Cr$_4$VW$_3$ (space group P4/mmm), (110) surface, 4.2 Å thick film | HSEsol | work function: 4.84 eV
AlP (space group P42/mnm) | HSE12s | computed band gap: 2.49 eV; vs expt.: AlP (F-43m): band gap 2.45 eV (300 K, indirect)